Crystal; System; Theory; Remark; Binding energy to a neighbouring Nb vacancy (positive if they attract) [eV]; Barrier to hop into a neighbouring Nb vacancy [eV]
Ta on Nb's site in amorphous Ni60Nb40; mean over sites; r²SCAN; "not checked against measurements; a learned potential made the glass; only 2 sites gave a value; sites were chosen for an easy hop of the host's atom"; -0.01; 0.92